a pair of neutral Ti and Cu atoms in vacuum (energetically most favorable electronic state identified) was studied in scalar-relativistic r²SCAN, where its highest occupied orbital energy (1.8 Å apart) equals -3.61 eV and its highest occupied orbital energy (2 Å apart) equals -3.59 eV.
Within scalar-relativistic r²SCAN, a pair of neutral Y and Nb atoms in vacuum (energetically most favorable electronic state identified) is found to have a highest occupied orbital energy (0.3 Å apart) of -4.04 eV, a highest occupied orbital energy (0.4 Å apart) of -1.31 eV, a highest occupied orbital energy (0.45 Å apart) of -5.44 eV, a highest occupied orbital energy (0.5 Å apart) of -5.98 eV, a highest occupied orbital energy (0.6 Å apart) of -5.89 eV and a highest occupied orbital energy (0.7 Å apart) of -5.86 eV.
a pair of neutral H and Te atoms in vacuum (energetically most favorable electronic state identified) was studied in scalar-relativistic r²SCAN, where its highest occupied orbital energy (1.2 Å apart) equals -5.71 eV, its highest occupied orbital energy (1.3 Å apart) equals -5.68 eV and its highest occupied orbital energy (1.4 Å apart) equals -5.66 eV.
Within scalar-relativistic r²SCAN, a pair of neutral Ni and Zr atoms in vacuum (energetically most favorable electronic state identified) is found to have a highest occupied orbital energy (1.2 Å apart) of -3.97 eV, a highest occupied orbital energy (1.3 Å apart) of -3.26 eV, a highest occupied orbital energy (1.4 Å apart) of -3.17 eV, a highest occupied orbital energy (1.5 Å apart) of -3.52 eV, a highest occupied orbital energy (1.6 Å apart) of -3.54 eV and a highest occupied orbital energy (1.8 Å apart) of -3.58 eV.